{"compound": "Ta2Co", "space_group": "#140", "system": "(101) surface, film thickness 9.7 Å", "method": "revPBE", "average DOS within approximately ±0.2 eV of the Fermi level [states/eV per atom]": 1.074}
{"compound": "Zn", "system": "(0001) film, about 7 Å thick", "method": "DFT (PBE)", "average DOS within approximately ±0.2 eV of the Fermi level [states/eV per atom]": 0.204}